At the r2SCAN meta-GGA level, a substitutional N impurity complexed with a substitutional As impurity in diamond (C) (charge 0, Cs symmetry, atom: the defect's N, with 2 C and 1 As as neighbours) (remark: further local modes may be missing) shows a single-atom spring constant k<sub>max</sub> along the stiffest direction with all other atoms clamped of 69.4 eV/Å², an on-site force constant along the intermediate principal axis (all other atoms fixed) of 63.7 eV/Å² and a minimum principal value of the onsite force-constant tensor Φ<sub>ii</sub> (all other atoms clamped) of 16.6 eV/Å².
At the rev-vdW-DF2 on r²SCAN+rVV10 geometries level, one K atom on free-standing monolayer 1H-WS2 with a vacancy of one W and all its six S neighbours (remark: not checked against measurements; the empty opening is metastable; leaving the opening costs more) shows a ΔE‡ for passage through the sheet, relative to the landing site of 1.27 eV.
At the rev-vdW-DF2 level, an adlayer of atomic Cl on Si-terminated ZrSi2(021) (axes c < a < b) (0.92 nm² cell) (remark: the surface itself rearranges) shows a WF at 8.7 per nm² of 5.08 eV and an average Bader charge per adsorbate at a coverage of 8.7 nm⁻² of -0.70 e.
According to transition-state theory on rev-vdW-DF2//r²SCAN+rVV10, the reaction O-H* + HfCp(NMe2)3 → O-Hf(C5H5)(NMe2)2* + HNMe2 (HfCp(NMe2)3 = (cyclopentadienyl)tris(dimethylamido)hafnium) at a full inhibitor layer of butylphosphonic acid (bound by BuPO3H2 + OH* → PC4H10O3* + H2O; 3.3 per nm²), less one molecule per cell, on amorphous HfO2 with 6.7 OH per nm² (1.19 nm² cell, gas at 10 Pa) (remark: not checked against measurements; from a constrained structure, not a true saddle; one patch of a glass that a learned potential made; with estimated vibrations) has a log10 of the site-normalised net rate (s⁻¹) at 150 °C, parallel reactions not considered of 1.1, a log10 of the site-normalised net rate (s⁻¹) at 250 °C, parallel reactions not considered of -0.4 and a log10 of the site-normalised net rate (s⁻¹) at 350 °C, parallel reactions not considered of -1.5.
At the r2SCAN meta-GGA level, a C dangling bond (backed by three Si, a C adatom over a second-layer C) with added H near the interface of SiO2 on the polar faces of 4H-SiC (model 2) (0.4 Å into the amorphous SiO2 from interface 1, the Si face, (0001), of 4H-SiC against SiO2) (remark: one site in one model; a metastable level in HSE06; a lower structure may be missing; the defect moves or rebonds away from this site; the same calculation in HSE06 missed its lab check) shows a (+2/+1) charge transition level above the VBM of 4H-SiC of 1.01 eV.
At the BEEF-vdW on rev-vdW-DF2 geometries level, an ordered monolayer of the thiol C12H26S (R-SH → RS* + H*, R = dodecyl, H* on a surface anion) on clean (101) facet of anatase-phase TiO<sub>2</sub> (3.45 molecules per nm², 2 per cell) (remark: this kind of calculation missed its lab check; such changes were mostly too negative; protons moved, so the layer isn't quite the equation's product) shows a work function shift relative to the uncoated surface, from the vacuum potential step in the absence of band bending of -1.62 eV.
According to ωB97M-V//ωB97X-D3(BJ), the gas-phase dissociation GaMe2(acac) → GaMe(acac) + CH3 (acac: acetylacetonato) (remark: not checked against measurements) has a BDE at 0 K of 3.38 eV.
According to ωB97M-V/SMD//B3LYP-D4 with 12 explicit outer waters plus a DLPNO-CCSD(T) correction found without them, the aqueous-phase H⁺ dissociation step from C<sub>7</sub>H<sub>4</sub>NO<sub>4</sub>⁻ to C<sub>7</sub>H<sub>3</sub>NO<sub>4</sub>²⁻ (ligand, in any protonation state: dipicolinate) (remark: the method's mean absolute error on like measurements is 1.0 log units; a structure keeps a stray imaginary mode) has an acidity constant pK_a at 25 °C of 5.7.